First-principles data

Mg2PbMnO6 (No. 146) was studied in hybrid DFT (HSE06), where its largest atomic spin magnetic moment equals 2.957 Bohr magnetons.
Within SCAN+rVV10, Y2VO5 (No. 15) is found to have a largest atomic spin magnetic moment of 0.909 Bohr magnetons.